crystal & system & functional & remark & result \\
\hline
the aqueous cleavage of the Si-N bond of Si(NH2)3-NHSi(CH3)3 (a cluster model of SiCN) by acid hydrolysis with H3O⁺ & 3 further explicit waters, etchant at 1 mol/L, associative path & ωB97M-V/SMD//B3LYP-D4 & this method missed its lab check & Gibbs energy of the reactant complex relative to the separated reactants (25 °C) -27.6 kJ/mol; Gibbs energy of the first transition state relative to the separated reactants (Si-O forms, 25 °C) -13.7 kJ/mol; Gibbs energy of the first intermediate relative to the separated reactants (adduct, 25 °C) -15.6 kJ/mol; Gibbs energy of the second transition state relative to the separated reactants (H transfer, 25 °C) -2.2 kJ/mol; Gibbs energy of the second intermediate relative to the separated reactants (adduct, 25 °C) -4.4 kJ/mol; Gibbs energy of the third transition state relative to the separated reactants (2 H transfers, 25 °C) -2.4 kJ/mol \\
OH⁻-mediated Si–N bond breaking in the SiF$_3$-N(SiH$_3$)$_2$ cluster model of silicon nitride in water & 3 additional explicit water molecules, 1 M etchant, associative mechanism & r²SCAN-D4/SMD//B3LYP-D4 & this method missed its lab check & Gibbs energy of the reactant complex relative to the separated reactants (25 °C) 31.9 kJ/mol; Gibbs energy of the first intermediate relative to the separated reactants (adduct, 25 °C) -76.6 kJ/mol; Gibbs energy of the second transition state relative to the separated reactants (Si-O forms, 25 °C) -34.6 kJ/mol; Gibbs energy of the second intermediate relative to the separated reactants (adduct, 25 °C) -40.3 kJ/mol; Gibbs energy of the third transition state relative to the separated reactants (Si-N breaks and 2 H transfers, 25 °C) -5.3 kJ/mol; Gibbs energy of the product complex relative to the separated reactants (25 °C) -96.7 kJ/mol \\